Simulation summary

rVV10 gives cubic Al4Cu3Pt (space group Im-3m, #229) an enthalpy of formation of -0.36 eV/atom.